Within rev-vdW-DF2, the dissociation of adsorbed SiSiSi into adsorbed Si₂ and Si on Ru(101̄5) (remark: not checked against measurements; an adsorbate's atoms are at most weakly bonded to each other) is found to have a reaction energy with each species adsorbed separately of -0.20 eV.
Within optB88-vdW//r2SCAN+rVV10, the reaction SiMe3(NHSiMe3) → hmds* + H* (by N-H scission; SiMe3(NHSiMe3) = hexamethyldisilazane) on bare Mo(110) (1.12 nm² cell) (remark: not checked against measurements) is found to have a ΔE_r for forming the adsorbed products from the non-interacting reactants of -1.33 eV.